Computed values

pentaniobium trisilicide (space group I4/mcm, tetragonal) (biaxially strained by +3% in the (001) plane, cell otherwise fixed) was studied in SCAN, where its electronic density of states near the Fermi level (within about 0.4 eV) equals 0.409 states/eV per atom.